{"compound": "clean (0001) facet of Ru", "system": "reaction [C4H9S]* + Ru(EtCp)2 → EtCp* + [C4H9S]Ru(EtCp) (Ru(EtCp)2 = bis(ethylcyclopentadienyl)ruthenium) at a full inhibitor layer of butanethiol (bound by BuSH → C4H9S* + ½ H2; 5.7 per nm²), 1.57 nm² supercell", "method": "r²SCAN+rVV10", "remark": "not checked against measurements; from a constrained structure, not a true saddle", "ETS relative to the separated reactants [eV]": 7.88, "ETS − EIS, with the adsorbed state as initial state (IS) [eV]": 8.46}
{"compound": "4H-SiC", "space_group": "P63mc", "system": "F on C's site next to a vacancy of Si, 4H polytype, charge -2, spin 1/2, on the hexagonal site of Si and the quasi-cubic site of C, about C1 symmetry, nucleus: Si with 4 C at 1.83 to 1.92 Å, 1.83 Å from the atom with the most spin", "method": "DD-PBE0 on HSE06 geometries", "remark": "the isotropic part lacks core polarization", "isotropic hyperfine interaction with the ²⁹Si nucleus [MHz]": 27.8, "axial component b of the ²⁹Si hyperfine tensor (A∥ = a + 2b) [MHz]": 0.80}
{"compound": "BHOC(CF3)(CHC(CF3)(O))* → BOC(CF3)(CHC(CF3)(O))* + H* on Cu(111)", "method": "rev-vdW-DF2", "remark": "not checked against measurements", "reaction energy E_rxn, non-interacting separate adsorbates [eV]": 0.10}
{"compound": "surface dissociation step Al(C2H5)2Cl* + * → Al(C2H5)2* + Cl* on Al/Ir-terminated IrAl(110)", "method": "rev-vdW-DF2", "remark": "this method missed its lab check", "reaction barrier measured from the adsorbed reactant [eV]": 0.25, "saddle-point energy with respect to the gaseous reactant [eV]": -1.87}
{"compound": "V(NEtMe)4 adsorbed on hydroxylated α-Al2O3(0001), with 15.3 bridging OH per nm²", "system": "intact molecule, surface coverage 0.73 nm^-2", "method": "RPBE-D3//r²SCAN+rVV10", "remark": "not checked against measurements", "electronic adsorption energy ΔE_ads, exothermic negative [eV]": -1.07}
{"compound": "the reaction Mo((CH3)3CN)2(HN(CH3)2)(NH2)* → Mo((CH3)3CN)2(NH2)* + HN(CH3)2* on Mo/N-terminated β-Mo2N(001)", "method": "harmonic transition-state theory on rev-vdW-DF2", "remark": "this method missed its lab check on barriers; the program warned about an electronic state; the barrier may be too low, as DFT didn't follow the whole path", "log10 of the forward rate constant in s⁻¹ at 200 °C": 9.8, "log10 of the forward rate constant in s⁻¹ at 300 °C": 10.2, "log10 of the forward rate constant in s⁻¹ at 400 °C": 10.5, "log10 of the backward rate constant in site⁻¹ s⁻¹ at 300 °C and unit coverages": 4.3}
{"compound": "the Σ3 (11-1)/(-1-15)[1-10] asymmetric tilt grain boundary in fcc Ir", "method": "DFT (PBEsol)", "remark": "the same calculation in r2SCAN missed its lab check", "grain boundary energy [J m⁻²]": 1.654}
{"compound": "orthorhombic HfO2", "space_group": "Pca2_1, no. 29", "system": "(W_Hf–v_Hf) defect complex, at the energy minimum of the migration path", "method": "DFT (PBEsol)", "remark": "a rival form or path lies close; not checked against measurements", "relaxation volume at charge -2, Fermi level at the top of the valence band [Å³]": 4.3, "relaxation volume ΔV_rel of the -2 charge state, Fermi energy at the conduction band edge [Å³]": 0.7}